Formula & Symmetry & System & Theory & Remark & Result \\
\hline
ordered Hf0.5Zr0.5O2 & Pc & substitutional sulfur on the oxygen site, O site, CN = 2 Hf + 2 Zr, ⟨d⟩ = 2.19 Å, M = 1 μB (q = +5) and 0 μB (q = +4), metastable geometry for q = +5 & HISS + one-dimensional multiphonon theory with HSE06 coupling & it has rearranged away from the named sites; one charge is never the lowest (negative U); an unsure charge correction; a lower structure may be missing; the host also self-traps holes; the repulsion is overstated; such values missed their lab check badly, and real capture can be far faster & direct multiphonon capture cross-section at 300 K (hole capture at charge +4) 9e-22 cm² \\
zinc-blende InP & F-43m & C on P's site next to C on P's site, charge +1, spin 1/2, about Cs symmetry, nucleus: P with 4 In at 2.54 to 2.61 Å, 4.88 Å from the atom with the most spin, mean of 2 alike & DD-PBE0 on HSE06 geometries & this charge is never the stable one & net spin on the atom (in its Voronoi cell) 0.031 electrons \\